NiGeO3 (R-3, No. 148)
functional: Boltzmann equation in the hybrid HSE06
off-diagonal fraction κOD/κL at 300 K from phonon Boltzmann transport at the HSE06 level: 1.86 %
HSE06 average phonon linewidth-to-frequency ratio at 300 K: 1.3 %

chalcopyrite CuAlSe2 (I-42d)
functional: Boltzmann equation in the hybrid HSE06
off-diagonal fraction κOD/κL at 300 K from phonon Boltzmann transport at the HSE06 level: 2.20 %
ratio of maximum to minimum directional lattice thermal conductivity at 300 K from the Boltzmann transport equation with HSE06: 1.12
HSE06 Boltzmann-transport lattice thermal conductivity κl along the poorest-conducting direction at 300 K: 5.18 W/mK
avg. phonon linewidth/frequency (300 K, BTE, HSE06): 1.96 %
κl,avg (HSE06, T = 300 K): 5.4 W/mK

Y3TaO7 (C2221)
functional: Boltzmann equation in the hybrid HSE06
off-diagonal fraction κOD/κL at 300 K from phonon Boltzmann transport at the HSE06 level: 22.43 %
HSE06 anisotropy ratio (max/min) of the lattice thermal conductivity at 300 K: 1.5
HSE06 lattice thermal conductivity along the least conductive direction at 300 K: 2.46 W/mK
HSE06 average phonon linewidth-to-frequency ratio at 300 K: 3.7 %
orientationally averaged κph at T = 300 K from the BTE with HSE06 force constants: 2.88 W/mK

BaSn(BO3)2 (R-3)
functional: Boltzmann equation in the hybrid HSE06
off-diagonal fraction κOD/κL at 300 K from phonon Boltzmann transport at the HSE06 level: 5.17 %
HSE06 anisotropy ratio (max/min) of the lattice thermal conductivity at 300 K: 2
HSE06 lattice thermal conductivity along the least conductive direction at 300 K: 2.77 W/mK
HSE06 average phonon linewidth-to-frequency ratio at 300 K: 2.1 %
orientationally averaged κph at T = 300 K from the BTE with HSE06 force constants: 4.61 W/mK
experiment: thermal conductivity 5.4 W/(m K) (low-temperature cofired ceramic)